DFT results

Within SG4, a (100) surface slab of tungsten monoboride (about 10 Å thick, with Mo for the outermost W) is found to have an electronic density of states near the Fermi level (within about 0.2 eV) of 0.500 states/eV per atom.
A (001) surface slab of YPt₄Ge (yttrium platinum germanide) (about 14 Å thick (on the ordered crystal's own axes), with Sc for the outermost Y) was studied in PBEsol, where its electronic density of states near the Fermi level (within about 0.2 eV) equals 0.442 states/eV per atom.
Within r2SCAN+D3(BJ)-ATM, CaAg2In (Fm-3m) is found to have an electronic density of states near the Fermi level (within about 0.2 eV) of 0.412 states/eV per atom and a mean carrier speed at the Fermi energy of 8.420 10⁵ m/s.
A (100) slab of orthorhombic Ta-Nb-Mo compound TaNb₂Mo₃ (Pmma) (9.1 Å film) was studied in PBEsol (remark: doubtful), where its electronic density of states near the Fermi level (within about 0.2 eV) equals 0.934 states/eV per atom.
Within BEEF-vdW, BaPtGe3 (I4mm) is found to have an electronic density of states near the Fermi level (within about 0.2 eV) of 0.363 states/eV per atom.
Within HSE06, tetragonal Ni₅Ga₂Sb (nickel gallium antimonide) (I4/mmm) (remark: doubtful: the average over energy may be far from the value at the Fermi level itself, and can even change the other way) is found to have an electronic density of states near the Fermi level (within about 0.2 eV) of 0.394 states/eV per atom.
A (100) slab of tetragonal Mo-Pd compound MoPd₇ (I4/mmm) (5.8 Å film) was studied in r2SCAN+SOC, where its electronic density of states near the Fermi level (within about 0.2 eV) equals 1.101 states/eV per atom.
Within HSE06, a (11-20) slab of rhombohedral Ca-La-Zn-Ga compound Ca₂LaZn₂Ga₂ (R-3m) (8.8 Å film) is found to have an electronic density of states near the Fermi level (within about 0.2 eV) of 0.440 states/eV per atom.